Simulation summary

Within HSE, Sc2YInO6 (scandium yttrium indium oxide) (space group No. 146) is found to have a computed energy band gap of 5.47 eV.

Within GGA-PBE, the (11-20) facet of 2H-SiC (H-passivated thin film, t = 9.3 Å) is found to have a film thickness t between the outermost non-hydrogen atom centers of 7.693 Å and a minimum interatomic distance excluding H atoms of 1.876 Å.

Within PET-OMAD-S (machine-learned potential), the (110) facet of chalcopyrite CuAlSe2 (space group No. 122) (film 8.0 angstroms in thickness) is found to have a surface energy γ of 0.43 J/m^2.

Within MACE-MPA-0 (machine-learned potential), a neutral In vacancy (site 2 of 2) in ScIn2AlO6 (scandium indium aluminum oxide) (space group No. 146) (40-atom supercell, elemental reference states) is found to have a formation enthalpy of 6.63 eV.

ZnSiAsBi (space group No. 160) was studied in PET-OMAD-S (machine-learned potential), where its compression modulus equals 49 GPa.

Sr2Au2PBi (space group No. 38) was studied in GGA-PBEsol, where its V/N equals 26.0 Å3/atom.

Within DFT-LDA, a neutral Bi-on-Tl antisite in TlBiS2 (space group R-3m) (28-atom cell, from the pure elements) (remark: doubtful) is found to have a formation enthalpy of 0.69 eV.

Within GGA-PBE, In2Al5P7 (space group Cm) is found to have a computed max. energy gap near EF of 1.268 eV and a computed ε(lowest unoccupied) − ε(highest occupied) of 1.268 eV.